Computed values

DFT-LDA run on GeSi3 (P3m1) finished: a-axis length = 3.843 Å, c-axis lattice parameter = 6.351 Å
HSE06@PBE run on RbAuI3 (C2/m), (100) surface, 5.9 Å film finished: ionization potential (IP) = 5.56 eV
DFT (PBE) run on HfTaMoNb2C5 (Imm2) finished: Mo–neighbour distance averaged over the 6 closest atoms = 2.228 Å
rev-vdW-DF2 run on BaCu2S2 (I4/mmm), (100) surface, 5.8 Å film (remark: doubtful: the gap is so narrow that the bands may be crossed or inverted) finished: calculated smallest valence-to-conduction band gap at the same k-point = 0.034 eV [observed: bulk BaCu2S2 (α, Pnma): band gap = 2.3 eV]
SevenNet-l3i5 (machine-learned potential) run on hexagonal CdTe, (10-10)-oriented surface, 12.1 Å thick film finished: specific surface energy = 0.17 J/m^2
DFT (PBEsol) run on Ge3N4 (I-43d), neutral Ge vacancy, 28-atom cell finished: calculated max. energy gap near E_F = 1.145 eV, calculated energy separation between the highest filled and lowest empty states = 0.000 eV
MACE-MPA-0 (machine-learned potential) run on tetragonal intermetallic TiPd2Zn (P4/mmm, no. 123) finished: enthalpy of formation = -0.58 eV atom⁻¹
r²SCAN+rVV10 run on orthorhombic Ti2CTeSe (Cmcm, no. 63) finished: calculated band gap = 0.00 eV
PET-OMat-S (machine-learned potential) run on orthorhombic intermetallic TiCuAl2 (Imm2, no. 44), (100)-oriented surface, 8.2 Å thick film finished: specific surface energy = 1.36 J/m^2
DFT (PBE) run on monoclinic lithium tantalum oxide (Li5TaO5) (C2/m, no. 12), substitutional W impurity at the Ta site, 1/6 substitution finished: total spin magnetic moment of the cell = 0.998 μ_B, largest atomic spin magnetic moment = 0.708 μ_B
DFT (PBE) run on rhombohedral ordered Sc0.5Al0.5N (R-3m, no. 166), (11-20)-oriented surface, 4.6 Å thick film finished: specific surface energy = 2.83 J/m^2
DFT (PBE) run on hexagonal Ti6BGaSi (P-6, no. 174) (remark: doubtful) finished: DOS within ~0.4 eV of E_F = 0.916 states/eV per atom
PET-OMat-S (machine-learned potential) run on V2AlC MAX phase (P63/mmc), (11-20) surface, 5.8 Å film finished: specific surface energy = 2.82 J/m^2
DFT (PBEsol) run on trigonal Hg3Zn3TeSe5 (P31m, no. 157) finished: calculated band gap = 0.00 eV
PET-OMAD-S (machine-learned potential) run on 4H-SiC, (10-10)-oriented surface, d_slab = 5.4 Å, hydrogen termination finished: surface energy referenced to the bulk and molecular H2 = -0.030 J/m^2
SevenNet-0 (machine-learned potential) run on trigonal Al3P2As (P3m1, no. 156), neutral P vacancy (site 1 of 2), 24-atom cell, chemical potentials of the pure elements finished: defect formation enthalpy ΔH_f = 3.78 eV